Calculated properties

When TiFeRh4Zn2 (P4/mmm) is calculated with r²SCAN, the mean Ti Bader volume is 8.9 Å^3, the mean Fe Bader volume is 10.3 Å^3, the mean Rh Bader volume is 16.9 Å^3 and the mean Zn Bader volume is 10.8 Å^3. When Sr4PtZn3 (Pmm2) is calculated with r²SCAN, the mean Sr Bader volume is 23.6 Å^3, the mean Pt Bader volume is 39.7 Å^3 and the mean Zn Bader volume is 35.0 Å^3. We ran r²SCAN on Sc2ZrRu3Ge3 (Amm2) and found that its mean Sc Bader volume is 10.4 Å^3, its mean Zr Bader volume is 13.3 Å^3, its mean Ru Bader volume is 19.6 Å^3 and its mean Ge Bader volume is 17.9 Å^3. We ran r2SCAN+rVV10 on Sn2O3 (C2/m) and found that its mean Sn Bader volume is 16.7 Å^3 and its mean O Bader volume is 15.0 Å^3. When YV4Fe8 (I4/mmm) is calculated with r²SCAN, the mean Y Bader volume is 14.7 Å^3, the mean V Bader volume is 11.7 Å^3 and the mean Fe Bader volume is 14.3 Å^3. We ran r²SCAN on Cr2Pd9Bi (P4/mmm) and found that its mean Cr Bader volume is 10.9 Å^3, its mean Pd Bader volume is 16.3 Å^3 and its mean Bi Bader volume is 18.1 Å^3. We ran r²SCAN on CuPdAsO6 (P-31c) and found that its mean Cu Bader volume is 8.4 Å^3, its mean Pd Bader volume is 10.4 Å^3, its mean As Bader volume is 5.9 Å^3 and its mean O Bader volume is 10.8 Å^3. We ran r2SCAN+rVV10 on CaHf4Se8 (R-3m) and found that its mean Ca Bader volume is 13.4 Å^3, its mean Hf Bader volume is 13.4 Å^3 and its mean Se Bader volume is 32.8 Å^3. We ran r²SCAN on SrMgInSn2 (I-4m2) and found that its mean Sr Bader volume is 22.2 Å^3, its mean Mg Bader volume is 8.0 Å^3, its mean In Bader volume is 31.4 Å^3 and its mean Sn Bader volume is 41.6 Å^3. We ran r²SCAN on Sr4O(SeO3)Se2 (Pm) and found that its mean Sr Bader volume is 19.6 Å^3, its mean O Bader volume is 17.1 Å^3 and its mean Se Bader volume is 32.3 Å^3. We ran r²SCAN on SrAg5F8 (I-4m2) and found that its mean Ag Bader volume is 17.5 Å^3, its mean Sr Bader volume is 15.6 Å^3 and its mean F Bader volume is 13.2 Å^3. We ran r²SCAN on HfZr2IrAu2In3 (Amm2) and found that its mean Hf Bader volume is 15.3 Å^3, its mean Zr Bader volume is 15.4 Å^3, its mean Ir Bader volume is 24.1 Å^3, its mean Au Bader volume is 27.3 Å^3 and its mean In Bader volume is 18.8 Å^3. When Cs3CuSn4 (Pmmn) is calculated with r²SCAN, the mean Cs Bader volume is 43.7 Å^3, the mean Cu Bader volume is 23.0 Å^3 and the mean Sn Bader volume is 45.6 Å^3. When Ni12SiAs3 (P4/mmm) is calculated with r²SCAN, the mean Ni Bader volume is 10.3 Å^3, the mean Si Bader volume is 10.9 Å^3 and the mean As Bader volume is 13.9 Å^3. When Rb2MgHgI6 (P1) is calculated with r2SCAN+rVV10, the mean Rb Bader volume is 32.1 Å^3, the mean Mg Bader volume is 7.0 Å^3, the mean Hg Bader volume is 25.9 Å^3 and the mean I Bader volume is 52.2 Å^3. We ran r²SCAN on LaZn4 (I4/mmm) and found that its mean La Bader volume is 23.1 Å^3 and its mean Zn Bader volume is 18.4 Å^3. We ran r2SCAN+U on CsCrAs2O7 (P21/c) and found that its mean Cs Bader volume is 33.7 Å^3, its mean Cr Bader volume is 7.8 Å^3, its mean As Bader volume is 7.9 Å^3 and its mean O Bader volume is 15.5 Å^3. We ran r²SCAN on GaAl3As4 (P-43m) and found that its mean Ga Bader volume is 16.6 Å^3, its mean Al Bader volume is 7.4 Å^3 and its mean As Bader volume is 36.0 Å^3. When Ni8Al (I4/mmm) is calculated with r²SCAN, the mean Ni Bader volume is 11.4 Å^3 and the mean Al Bader volume is 4.7 Å^3. When Ba2PtAuN (P4/mmm) is calculated with r2SCAN+rVV10, the mean Ba Bader volume is 25.5 Å^3, the mean Pt Bader volume is 26.6 Å^3, the mean Au Bader volume is 34.6 Å^3 and the mean N Bader volume is 12.3 Å^3. When PrMg2Cu9 (P63/mmc) is calculated with r²SCAN, the mean Pr Bader volume is 19.2 Å^3, the mean Mg Bader volume is 6.4 Å^3 and the mean Cu Bader volume is 15.9 Å^3. We ran r²SCAN on La2Ir4CuGa3 (P-4m2) and found that its mean La Bader volume is 20.4 Å^3, its mean Ir Bader volume is 23.1 Å^3, its mean Cu Bader volume is 13.4 Å^3 and its mean Ga Bader volume is 13.2 Å^3. We ran r²SCAN on La3In2Al2 (C2/m) and found that its mean La Bader volume is 27.2 Å^3, its mean In Bader volume is 37.8 Å^3 and its mean Al Bader volume is 25.5 Å^3. We ran r²SCAN on Pd6Pt2Al (C2/m) and found that its mean Pd Bader volume is 15.7 Å^3, its mean Pt Bader volume is 16.6 Å^3 and its mean Al Bader volume is 5.8 Å^3.